Computed values

formula	system	theory	remark	result
reaction [ScCl(H2O)5]²⁺ ⇌ [ScCl(OH)(H2O)4]⁺ + H⁺ in aqueous solution	-	r²SCAN-D4/SMD//B3LYP-D4 with no outer waters and a literature proton hydration energy	the same calculation in ωB97M-V/SMD missed its lab check; the method's mean absolute error on like measurements is 4.0 log units	dissociation constant (pKa, 25 °C) -0.3
the aqueous equilibrium [Pd(C2H7NO)(H2O)2]²⁺ ⇌ [Pd(C2H6NO)(H2O)2]⁺ + H⁺	ligand, in any protonation state: ethanolamine	PBE0-D3(BJ)/SMD//B3LYP-D4 with no outer waters and a literature proton hydration energy	the same calculation in ωB97M-V/SMD missed its lab check; the method's mean absolute error on like measurements is 4.1 log units	dissociation constant (pKa, 25 °C) 0.9
deprotonation of [Pb(C3H2O4)(H2O)3] to [Pb(C3H2O4)(OH)(H2O)2]⁻ and H⁺ in aqueous solution	ligand, in any protonation state: malonate	LC-ωPBE-D3(BJ)/SMD//B3LYP-D4 with no outer waters and a literature proton hydration energy	the same calculation in ωB97M-V/SMD missed its lab check; the method's mean absolute error on like measurements is 4.1 log units	dissociation constant (pKa, 25 °C) 13.0
deprotonation of [Zr(C2H4NO2)2(OH)2(H2O)] to [Zr(C2H4NO2)2(OH)3]⁻ and H⁺ in aqueous solution	ligand, in any protonation state: glycinate	r²SCAN-D4/SMD//B3LYP-D4 with no outer waters and a literature proton hydration energy	the same calculation in ωB97M-V/SMD missed its lab check; the method's mean absolute error on like measurements is 4.0 log units	dissociation constant (pKa, 25 °C) 6.3
deprotonation of [Cr(C2H5O7P2)(H2O)4] to [Cr(C2H4O7P2)(H2O)4]⁻ and H⁺ in aqueous solution	ligand, in any protonation state: 1-hydroxyethane-1,1-diphosphonate	ωB97M-V/SMD//B3LYP-D4 with 12 explicit outer waters	this method missed its lab check; the method's mean absolute error on like measurements is 1.6 log units	dissociation constant (pKa, 25 °C) 1.6; standard Gibbs free energy of reaction at 25 °C 9.2 kJ mol⁻¹
aqueous equilibrium [Ce(C2H4O2)(OH)(H2O)7]³⁺ ⇌ [Ce(C2H3O2)(OH)(H2O)5]²⁺ + 2 H2O + H⁺	ligand, in any protonation state: acetate	PBE0-D3(BJ)/SMD//B3LYP-D4 with 12 explicit outer waters	the same calculation in ωB97M-V/SMD missed its lab check; the method's mean absolute error on like measurements is 2.2 log units	dissociation constant (pKa, 25 °C) -3.5
the aqueous equilibrium [Hg(NO3)(H2O)5]⁺ ⇌ [Hg(NO3)(OH)(H2O)2] + 2 H2O + H⁺	ligand, in any protonation state: nitrate	DLPNO-CCSD(T)/CBS//B3LYP-D4 plus ωB97M-V/SMD solvation with no outer waters and a literature proton hydration energy	the same calculation in ωB97M-V/SMD missed its lab check; the method's mean absolute error on like measurements is 4.4 log units	dissociation constant (pKa, 25 °C) -5.3
deprotonation of [Zr(C2O4)2(H2O)4] to [Zr(C2O4)2(OH)(H2O)3]⁻ and H⁺ in aqueous solution	ligand, in any protonation state: oxalate	r²SCAN-D4/SMD//B3LYP-D4 with 12 explicit outer waters	the same calculation in ωB97M-V/SMD missed its lab check; the method's mean absolute error on like measurements is 2.6 log units	dissociation constant (pKa, 25 °C) 3.2
reaction [Ce(C6H6O7)(H2O)5]²⁺ ⇌ [Ce(C6H5O7)(H2O)5]⁺ + H⁺ in aqueous solution	ligand, in any protonation state: citrate	ωB97M-V/C-PCM//B3LYP-D4 with no outer waters and a literature proton hydration energy	the same calculation in ωB97M-V/SMD missed its lab check	dissociation constant (pKa, 25 °C) -4.6
reaction [Mg(HSO4)(H2O)5]⁺(aq) ⇌ [Mg(SO4)(H2O)5](aq) + H⁺(aq)	ligand, in any protonation state: sulfate	ωB97M-V/C-PCM//B3LYP-D4 with no outer waters and a literature proton hydration energy	the same calculation in ωB97M-V/SMD missed its lab check	dissociation constant (pKa, 25 °C) -3.7
conversion of [Ti(C2O4)2(H2O)3] to [Ti(C2O4)2(OH)(H2O)]⁻ in water by H⁺ dissociation coupled with H2O elimination	ligand, in any protonation state: oxalate	PBE0-D3(BJ)/SMD//B3LYP-D4 with 12 explicit outer waters	the same calculation in ωB97M-V/SMD missed its lab check; the method's mean absolute error on like measurements is 2.2 log units	dissociation constant (pKa, 25 °C) -6.2
reaction [Cr(SO4)(H2O)5]⁺(aq) ⇌ [Cr(SO4)(OH)(H2O)4](aq) + H⁺(aq)	ligand, in any protonation state: sulfate	LC-ωPBE-D3(BJ)/SMD//B3LYP-D4 with no outer waters and a literature proton hydration energy	the same calculation in ωB97M-V/SMD missed its lab check; the method's mean absolute error on like measurements is 4.1 log units	dissociation constant (pKa, 25 °C) 1.5
conversion of aqueous [Sn(C2H9N2)(OH)(H2O)3]²⁺ to [Sn(C2H8N2)(OH)]⁺ and H⁺ accompanied by loss of 3 H2O molecules	ligand, in any protonation state: ethylenediamine	DLPNO-CCSD(T)/CBS//B3LYP-D4 plus ωB97M-V/SMD solvation with no outer waters and a literature proton hydration energy	the same calculation in ωB97M-V/SMD missed its lab check; the method's mean absolute error on like measurements is 4.4 log units	dissociation constant (pKa, 25 °C) -5.2
reaction [Au(NO3)(H2O)3]²⁺ ⇌ [Au(NO3)(OH)(H2O)2]⁺ + H⁺ in aqueous solution	ligand, in any protonation state: nitrate	ωB97M-V/SMD//B3LYP-D4 with no outer waters and a literature proton hydration energy	this method missed its lab check; the method's mean absolute error on like measurements is 4.1 log units	dissociation constant (pKa, 25 °C) -16.3; standard Gibbs free energy of reaction at 25 °C -93.3 kJ mol⁻¹
deprotonation of [ScF3(H2O)3] to [ScF3(OH)(H2O)2]⁻ and H⁺ in aqueous solution	-	DLPNO-CCSD(T)/CBS//B3LYP-D4 plus ωB97M-V/SMD solvation with no outer waters and a literature proton hydration energy	the same calculation in ωB97M-V/SMD missed its lab check; the method's mean absolute error on like measurements is 4.4 log units	dissociation constant (pKa, 25 °C) 10.9
formation of [Ba(C3H2O4)(OH)(H2O)5]⁻ from [Ba(C3H2O4)(H2O)8] in aqueous solution with release of 2 H2O and one H⁺	ligand, in any protonation state: malonate	ωB97M-V/C-PCM//B3LYP-D4 with no outer waters and a literature proton hydration energy	the same calculation in ωB97M-V/SMD missed its lab check	dissociation constant (pKa, 25 °C) 19.2
[TaO(H3SiO4)(OH)3(H2O)]⁻ = [TaO(H2SiO4)(OH)3(H2O)]²⁻ + H⁺ (aqueous)	ligand, in any protonation state: silicate	PBE0-D3(BJ)/SMD//B3LYP-D4 with no outer waters and a literature proton hydration energy	the same calculation in ωB97M-V/SMD missed its lab check; the method's mean absolute error on like measurements is 4.1 log units	dissociation constant (pKa, 25 °C) 15.0
conversion of aqueous [Sn(NH3)(H2O)4]²⁺ to [Sn(NH3)(OH)(H2O)2]⁺ and H⁺ accompanied by loss of one H2O	-	ωB97M-V/C-PCM//B3LYP-D4 with no outer waters and a literature proton hydration energy	the same calculation in ωB97M-V/SMD missed its lab check	dissociation constant (pKa, 25 °C) -5.7
reaction [Pb(CH2N5)(H2O)4]⁺(aq) ⇌ [Pb(CH2N5)(OH)(H2O)3](aq) + H⁺(aq)	ligand, in any protonation state: 5-aminotetrazolate	ωB97M-V/C-PCM//B3LYP-D4 with no outer waters and a literature proton hydration energy	the same calculation in ωB97M-V/SMD missed its lab check	dissociation constant (pKa, 25 °C) 5.1
reaction [Ce(HO2)2(H2O)5]²⁺ ⇌ [Ce(HO2)(O2)(H2O)5]⁺ + H⁺ in aqueous solution	ligand, in any protonation state: peroxide	ωB97M-V/SMD//B3LYP-D4 with 12 explicit outer waters	this method missed its lab check; the method's mean absolute error on like measurements is 1.6 log units	dissociation constant (pKa, 25 °C) 0.9; standard Gibbs free energy of reaction at 25 °C 5.1 kJ mol⁻¹
reaction [Sc(C2H5NO2)(OH)(H2O)4]²⁺ ⇌ [Sc(C2H4NO2)(OH)(H2O)4]⁺ + H⁺ in aqueous solution	ligand, in any protonation state: glycinate	r²SCAN-D4/SMD//B3LYP-D4 with 12 explicit outer waters	the same calculation in ωB97M-V/SMD missed its lab check; the method's mean absolute error on like measurements is 2.6 log units	dissociation constant (pKa, 25 °C) 4.3
aqueous [As(C3H2O4)(OH)4]⁻ ⇌ [AsO2(C3H2O4)(OH)]²⁻ + H2O + H⁺	ligand, in any protonation state: malonate	LC-ωPBE-D3(BJ)/SMD//B3LYP-D4 with no outer waters and a literature proton hydration energy	the same calculation in ωB97M-V/SMD missed its lab check; the method's mean absolute error on like measurements is 4.1 log units	dissociation constant (pKa, 25 °C) 7.8
solution-phase equilibrium [Ce(C2H4NO2)2(H2O)5]⁺ ⇄ [Ce(C2H4NO2)2(OH)(H2O)3] + H⁺ + H2O (solvent: water)	ligand, in any protonation state: glycinate	PBE0-D3(BJ)/SMD//B3LYP-D4 with no outer waters and a literature proton hydration energy	the same calculation in ωB97M-V/SMD missed its lab check; the method's mean absolute error on like measurements is 4.1 log units	dissociation constant (pKa, 25 °C) 12.0
deprotonation of [Hf(C3H2O4)2(H2O)3] to [Hf(C3H2O4)2(OH)(H2O)2]⁻ and H⁺ in aqueous solution	ligand, in any protonation state: malonate	ωB97M-V/SMD//B3LYP-D4 with no outer waters and a literature proton hydration energy	this method missed its lab check; the method's mean absolute error on like measurements is 4.1 log units	dissociation constant (pKa, 25 °C) -1.4; standard Gibbs free energy of reaction at 25 °C -7.9 kJ mol⁻¹
aqueous [As(C2O4)(OH)4]⁻ ⇌ [AsO2(C2O4)(OH)]²⁻ + H2O + H⁺	ligand, in any protonation state: oxalate	ωB97M-V/SMD//B3LYP-D4 with no outer waters and a literature proton hydration energy	this method missed its lab check; the method's mean absolute error on like measurements is 4.1 log units	dissociation constant (pKa, 25 °C) 10.1; standard Gibbs free energy of reaction at 25 °C 57.6 kJ mol⁻¹
deprotonation of [Sn(C6H4O2)(OH)2(H2O)2] to [Sn(C6H4O2)(OH)3(H2O)]⁻ and H⁺ in aqueous solution	ligand, in any protonation state: catecholate	LC-ωPBE-D3(BJ)/SMD//B3LYP-D4 with no outer waters and a literature proton hydration energy	the same calculation in ωB97M-V/SMD missed its lab check; the method's mean absolute error on like measurements is 4.1 log units	dissociation constant (pKa, 25 °C) 3.5
the aqueous equilibrium [Co(C3H3O4)(H2O)5]²⁺ ⇌ [Co(C3H2O4)(H2O)4]⁺ + H2O + H⁺	ligand, in any protonation state: malonate	r²SCAN-D4/SMD//B3LYP-D4 with no outer waters and a literature proton hydration energy	the same calculation in ωB97M-V/SMD missed its lab check; the method's mean absolute error on like measurements is 4.0 log units	dissociation constant (pKa, 25 °C) -6.9
conversion of [CeF4(H2O)4] to [CeF4(OH)(H2O)2]⁻ in water by H⁺ dissociation coupled with H2O elimination	-	r²SCAN-D4/SMD//B3LYP-D4 with 12 explicit outer waters	the same calculation in ωB97M-V/SMD missed its lab check; the method's mean absolute error on like measurements is 2.6 log units	dissociation constant (pKa, 25 °C) 4.8
the aqueous equilibrium [Mn(C6H5O7)(H2O)4]⁻ + H2O ⇌ [Mn(C6H5O7)(OH)(H2O)4]²⁻ + H⁺	ligand, in any protonation state: citrate	ωB97M-V/SMD//B3LYP-D4 with no outer waters and a literature proton hydration energy	this method missed its lab check; the method's mean absolute error on like measurements is 4.1 log units	dissociation constant (pKa, 25 °C) 15.9; standard Gibbs free energy of reaction at 25 °C 90.6 kJ mol⁻¹
reaction [Pt(C3H4N2)(H2O)3]²⁺ ⇌ [Pt(C3H4N2)(OH)(H2O)2]⁺ + H⁺ in aqueous solution	ligand, in any protonation state: imidazole	DLPNO-CCSD(T)/CBS//B3LYP-D4 plus ωB97M-V/SMD solvation with no outer waters and a literature proton hydration energy	the same calculation in ωB97M-V/SMD missed its lab check; the method's mean absolute error on like measurements is 4.4 log units	dissociation constant (pKa, 25 °C) -1.2
aqueous equilibrium [Cd(C2H7NO)(H2O)4]²⁺ + H2O ⇌ [Cd(C2H7NO)(OH)(H2O)4]⁺ + H⁺	ligand, in any protonation state: ethanolamine	r²SCAN-D4/SMD//B3LYP-D4 with 12 explicit outer waters	the same calculation in ωB97M-V/SMD missed its lab check; the method's mean absolute error on like measurements is 2.6 log units	dissociation constant (pKa, 25 °C) 7.9